HSE06 hybrid DFT gives O_i near the SiO2/Si0.5Ge0.5(001) interface, Si0.5Ge0.5 coherently strained to Si (1.0 Å into the Si0.5Ge0.5 from interface 2, bonded to 2 Si at charge 0) (remark: one site in one model; shallow levels aren't counted) a lowest-energy charge state over the entire Si0.5Ge0.5 bandgap of 0.00 e.